{"formula": "Ni6Ga8Al", "sg": "R-3", "xc": "HISS", "calculated bandgap energy [eV]": 0.00}
{"formula": "Cu2InAlS3Te", "sg": "P1", "xc": "PBE0", "calculated bandgap energy [eV]": 2.52}
{"formula": "ZnCdHg3S2Te3", "sg": "Pm", "xc": "PBE0-1/3", "calculated bandgap energy [eV]": 0.42}
{"formula": "ordered HgSe0.2Te0.8(100) slab", "sg": "I-4", "case": "20.3 Å thick", "xc": "HSE12s", "calculated bandgap energy [eV]": 0.96}
{"formula": "BaHAt", "sg": "P4/nmm", "xc": "HSEsol", "calculated bandgap energy [eV]": 3.41}
{"formula": "YSi2", "case": "(110) film, about 8 Å thick", "xc": "DFT (PBEsol)", "calculated bandgap energy [eV]": 0.00}
{"formula": "ZrInSeS", "sg": "R3m", "xc": "r²SCAN+SOC", "calculated bandgap energy [eV]": 0.00}
{"formula": "NaGeBiTe3(11-20) slab", "sg": "P3m1", "case": "10.8 Å thick", "xc": "hybrid DFT (HSE06)", "calculated bandgap energy [eV]": 1.21}